Simulation summary

When the (100) face of Bi2SeS2 [P2_1/m, monoclinic] is calculated with r2SCAN+D4, the ionization potential is 5.9 eV.

We ran a hydrogen-like model (on r2SCAN+rVV10's band mass) on F on S's site in MgScInS4 [Imma] (remark: a hydrogen-like estimate) and found that its fluorine donor binding energy below the conduction band edge with the HSE06 hybrid functional is 0.04 eV and its HSE06 energy separation between the deepest defect level and the nearest band edge is 0.04 eV.

We ran DFT (r2SCAN) on RbAg7Al7MoF32 [P1] and found that its density is 4.82 g/cm^3, its energy above the convex hull of competing phases is 64 meV per atom and its crystal binding energy relative to isolated atoms is 4.60 eV atom⁻¹.

We ran DFT (r2SCAN) on TiWFe4BeSi [I4_1md, tetragonal] and found that its rigidity modulus is 159 GPa and its E is 396 GPa.

We ran r2SCAN+rVV10 on chalcopyrite LiInTe2 [I-42d] and found that its area-averaged γ of the equilibrium crystal shape (ECS) is 0.45 J/m^2, its fraction of the Wulff shape covered by the predominant {hkl} family is 45 %, its flatness of the Wulff construction is 1, its elongation of the equilibrium crystal shape is 1.12, its Wadell sphericity of the Wulff polyhedron is 0.93 and its formation energy of a 5 nm nanoparticle is -0.629 eV atom⁻¹.

We ran r2SCAN+rVV10 on Ba5Bi3O [I4/mcm, tetragonal] and found that its E_f is -1.6 eV atom⁻¹.

We ran DFT (r2SCAN) on Ag_i in TaReO6 [Pc, monoclinic] (remark: may include the filling of a band) and found that its binding energy of a single interstitial Ag atom is -0.11 eV.

When Mn12BP23 [P1] is calculated with DFT (r2SCAN), the compression modulus is 120 GPa.

When Fe6GeAs [P-6m2, hexagonal] is calculated with DFT (r2SCAN), the cell volume per atom is 12 Å3/atom.

When PdSbAs [P2_13, cubic] is calculated with r2SCAN+rVV10, the density is 8.23 g/cm^3, the energy above the convex hull of competing phases is 10 meV per atom, the crystal binding energy relative to isolated atoms is 3.78 eV atom⁻¹ and the total DOS at the Fermi energy is 0.24 per eV per atom.

We ran DFT (r2SCAN) on Be3B7N7Te3 [P-3] and found that its cell volume per atom is 14 Å3/atom.

We ran r2SCAN+rVV10 on Sc4Cr5MoO24 [P1] and found that its density is 3.35 g/cm^3, its energy above the convex hull of competing phases is 38 meV per atom and its crystal binding energy relative to isolated atoms is 5.66 eV atom⁻¹.

When the (100) face of Hf3Re3N [Fd-3m, cubic] is calculated with DFT (r2SCAN), the surface formation energy is 3.1 J/m^2.

When SiC [Pbca] is calculated with r2SCAN, averaged at 300 K, over all directions, the average hole effective mass is 0.82 m₀. Experiment gives SiC (6H, P63mc) a hole mass of 1 m_e.

We ran DD-r2SCANH with spin-orbit coupling on MgCdGe2P4 [I-4, tetragonal] and found that its theoretical bandgap is 2.2 eV.

We ran r2SCAN+U on SrCo7F16 [Fm-3m, cubic] and found that its density is 5.08 g/cm^3 and its energy above the convex hull of competing phases is 79 meV per atom.

When the (001) face of CsGa2RuO6 [Cmcm, orthorhombic] is calculated with r2SCAN+rVV10 (remark: may be polar), the surface formation energy is 0.8 J/m^2.

We ran DFT (r2SCAN) on the (110) face of Ga5Al4SbAs6P2 [Imm2, orthorhombic] and found that its surface formation energy is 0.9 J/m^2.

When AgHg [Pmma, orthorhombic] is calculated with DFT (r2SCAN), the rigidity modulus is 13 GPa and the E is 38 GPa.

When SrPb2NdGaTi3O12 [P1] is calculated with DFT (r2SCAN) (remark: 4f levels left out), the theoretical lowest direct bandgap is 2.24 eV.

We ran r2SCAN+rVV10 on the (010) surface of SnGeSe2 [Pmc21] and found that its surface formation energy is 0.4 J/m^2.

When Y4AgSi3As2 [R-3m, rhombohedral] is calculated with DFT (r2SCAN), the density is 5.29 g/cm^3, the energy above the convex hull of competing phases is 18 meV per atom, the crystal binding energy relative to isolated atoms is 5.02 eV atom⁻¹ and the total DOS at the Fermi energy is 0.33 per eV per atom.

When Li3RuIr6 [P-6m2, hexagonal] is calculated with r2SCAN+rVV10, the density is 15.49 g/cm^3, the energy above the convex hull of competing phases is 171 meV per atom, the crystal binding energy relative to isolated atoms is 5.71 eV atom⁻¹ and the total DOS at the Fermi energy is 0.99 per eV per atom.

We ran r2SCAN+D4 on the (100) face of BiGeSe2I [C2/m, monoclinic] and found that its ionization potential is 5.4 eV.